Mo₃WN₄ (No. 164), tungsten-site titanium (Ti_{W}), site fraction 1/4 / RPBE (remark: doubtful: it includes the strain energy of another functional's geometry) / ΔE_sub -3.21 eV
Si₃C₂Ge (No. 25), silicon-site boron (B_{Si}) (site 2 of 4), site fraction 1/12 / AM05 (remark: doubtful: it includes the strain energy of another functional's geometry) / ΔE_sub 0.30 eV
Al₃CuPt (No. 164), aluminum-site zinc (Zn_{Al}) (next to 6 Al, 1 Cu and 4 Pt), site fraction 1/18 / optB86b-vdW (remark: doubtful: it includes the strain energy of another functional's geometry) / ΔE_sub 0.42 eV
cubic lutetium dihydride, lutetium-site yttrium (Y_{Lu}), site fraction 1/8 / DFT (r2SCAN) / ΔE_sub -0.08 eV